First-principles data

## GaAl₄InP₃Sb₃ (space group Pm)
r²SCAN results
direction-averaged hole mass mh (harmonic mean): 0.258 mₑ
Voigt–Reuss–Hill shear modulus: 38.63 GPa
VRH-averaged elastic modulus E: 97.12 GPa
enthalpy of mixing ΔH_mix from the Pmm2 end members GaAl₅P₃Sb₃ and GaIn₅P₃Sb₃: 5.910 meV atom⁻¹
νH: 0.257
Vickers hardness HV from an empirical formula: 5.833 GPa